DFT results

rhombohedral YMn3Al3GaO12 (R-3, #148), spins up-up-down by DFT-PBEsol -> mean distance to the nearest neighbour 1.928 Å